First-principles data

According to r2SCAN, Ta at the Σ9 (221)[1-10] symmetric tilt grain boundary in bcc Mo (occupying Mo lattice sites, 1.12 solutes per nm²) has a shortest Ta-Mo contact of 2.75 Å, a Bader charge of the Ta solute of 0.77 e and a grain boundary expansion relative to the clean boundary, measured along the boundary normal of 0.00 Å.